pair of bare Ru(0001) and, as its reference, amorphous SiO2 with 4.1 OH/nm², initial uptake of tricarbonyl(trimethylenemethane)ruthenium after the inhibitor CF3COOH (100 Pa; a layer with a one-molecule gap in each cell wherever it stays), precursor supplied at 10 Pa by transition-state theory on optB88-vdW//r²SCAN+rVV10 (no better than guessing on published processes) (remark: r2SCAN+rVV10 missed its lab check on sticking probabilities; first steps on ideal surfaces, not a film's selectivity; one patch of a glass that a learned potential made; the reference surface relaxed to a lower form; the slab has a lower form; this approach missed its lab check on selectivity) → log10(R_Ru(0001)/R_SiO2) for uptake at 150 °C -24.5